DFT results

At the HSE06 on r²SCAN geometries level, an O atom (neighbours Ga at 2.01 Å (which has 4 O), In at 2.17 Å (5 O), In at 2.19 Å (6 O), In at 2.22 Å (5 O); 1.63 Å from the defect) at an O vacancy (charge +2; the missing O was bonded to 4 In; nearest metals In at 2.1 Å, In at 2.2 Å, In at 2.2 Å, In at 2.2 Å and Ga at 3.4 Å) in amorphous ternary oxide containing indium and gallium in a mole ratio of 1 to 1 (remark: such values missed their lab check; a learned potential made the glass) shows a ¹⁷O quadrupole coupling constant (C_Q) of 2.21 MHz and a ηQ of 0.35. According to LAK on r²SCAN geometries, an O atom (bonded to 1 Ga and 2 Zn at 1.81 to 1.96 Å) in amorphous ternary oxide containing gallium and zinc in a mole ratio of 2 to 1 (melt-quench model no. 5, without defects) (remark: such values missed their lab check; a learned potential made the glass) has a ¹⁷O quadrupole coupling constant (C_Q) of 4.74 MHz. According to HSE06 on r²SCAN geometries, an O atom (of a hydroxyl; neighbours Zn at 1.94 Å (which has 5 O), In at 2.19 Å (4 O), Ga at 2.32 Å (5 O); H at 0.988 Å; 0.99 Å from the defect) at interstitial H (charge -1; as a hydroxyl; nearest metals Zn at 2.4 Å, Zn at 2.4 Å, Ga at 2.6 Å, In at 2.7 Å and Ga at 3.0 Å) in amorphous In-Ga-Zn oxide (In:Ga:Zn = 1:3:6) (remark: such values missed their lab check; a learned potential made the glass; metals trap two of the electrons, and in HSE06 such forms are almost never as stable as charge +1; includes a lasting rearrangement of the glass) has a ¹⁷O quadrupole coupling constant (C_Q) of -5.03 MHz and a ηQ of 0.18. At the LAK on r²SCAN geometries level, an O atom (bonded to 2 Ga and 1 Zn at 1.80 to 1.98 Å) in In-Ga-Zn oxide (amorphous, 1:3:2 metal atomic ratio) (melt-quench model no. 6, without defects) (remark: such values missed their lab check; a learned potential made the glass) shows a ¹⁷O quadrupole coupling constant (C_Q) of 3.58 MHz. At the LAK on r²SCAN geometries level, an O atom (bonded to 1 In, 1 Ga and 1 Zn; 3.93 Å from the defect) at an O vacancy holding one H (charge -1; as H on metal; the missing O was bonded to 3 In and 1 Zn; nearest metals In at 2.1 Å, In at 2.1 Å, In at 2.4 Å, Zn at 2.4 Å and Zn at 3.0 Å) in am-InGaZnO4 (remark: such values missed their lab check; a learned potential made the glass; it may ionize in a larger cell; metals trap two of the electrons, and in HSE06 such forms are almost never as stable as charge +1) shows a ¹⁷O quadrupole coupling constant (C_Q) of 3.24 MHz. According to LAK on r²SCAN geometries, an O atom (bonded to 3 Ga; 3.39 Å from the defect) at interstitial H (charge -1; as a hydroxyl; nearest metals Ga at 2.4 Å, Ga at 2.5 Å, Ga at 2.7 Å, Ga at 2.7 Å and Ga at 2.8 Å) in am-Ga2O3 (remark: such values missed their lab check; a learned potential made the glass; metals trap two of the electrons) has a ¹⁷O quadrupole coupling constant (C_Q) of 3.71 MHz. At the r2SCAN level, an O atom (bonded to 1 Ga and 2 Zn; 3.93 Å from the defect) at an O vacancy (charge +2; the missing O was bonded to 1 Ga and 2 Zn; nearest metals Zn at 2.3 Å, Zn at 2.6 Å, Ga at 2.9 Å, Zn at 3.1 Å and Zn at 3.1 Å) in amorphous ternary oxide containing gallium and zinc in a mole ratio of 1 to 2 (remark: such values missed their lab check; a learned potential made the glass) shows a ¹⁷O quadrupole coupling constant (C_Q) of 4.08 MHz and a ηQ of 0.56. According to LAK on r²SCAN geometries, an O atom (bonded to 1 In, 1 Ga and 1 Zn at 1.85 to 2.11 Å) in In-Ga-Zn oxide (amorphous, 1:2:1 metal atomic ratio) (melt-quench model no. 6, without defects) (remark: such values missed their lab check; a learned potential made the glass) has a ¹⁷O quadrupole coupling constant (C_Q) of 4.93 MHz. According to r2SCAN, an O atom (of a hydroxyl; neighbours Zn at 1.96 Å (which has 4 O), Ga at 2.11 Å (5 O), Zn at 2.27 Å (5 O); H at 0.974 Å; 0.97 Å from the defect) at interstitial H (charge -1; as a hydroxyl; nearest metals Zn at 2.4 Å, Zn at 2.5 Å, Ga at 2.6 Å, Ga at 2.8 Å and Zn at 3.0 Å) in amorphous ternary oxide containing gallium and zinc in a mole ratio of 1 to 1 (remark: such values missed their lab check; a learned potential made the glass; metals trap two of the electrons; includes a lasting rearrangement of the glass) has a ¹⁷O quadrupole coupling constant (C_Q) of -5.86 MHz and a ηQ of 0.17. According to LAK on r²SCAN geometries, an O atom (bonded to 3 In and 1 Ga at 1.92 to 2.23 Å) in amorphous ternary oxide containing indium and gallium in a mole ratio of 3 to 1 (melt-quench model no. 6, without defects) (remark: such values missed their lab check; a learned potential made the glass; the sign means little, as η is near 1) has a ¹⁷O quadrupole coupling constant (C_Q) of 1.52 MHz. According to HSE06 on r²SCAN geometries, an O atom (bonded to 4 In; 3.31 Å from the defect) at interstitial H (charge -1; as a hydroxyl; nearest metals In at 2.5 Å, In at 2.6 Å, In at 2.6 Å, In at 2.7 Å and In at 3.0 Å) in am-In2O3 (remark: such values missed their lab check; a learned potential made the glass; it may ionize in a larger cell; metals trap two of the electrons, and in HSE06 such forms are almost never as stable as charge +1; includes a lasting rearrangement of the glass) has a ¹⁷O quadrupole coupling constant (C_Q) of 3.23 MHz. At the r²SCAN with semicore states level, an O atom (bonded to 2 In and 1 Ga at 1.81 to 2.15 Å) in amorphous In-Ga-Zn oxide (In:Ga:Zn = 3:1:1) (defect-free, quenched sample 5) (remark: such values missed their lab check; a learned potential made the glass) shows a ¹⁷O quadrupole coupling constant (C_Q) of 5.85 MHz.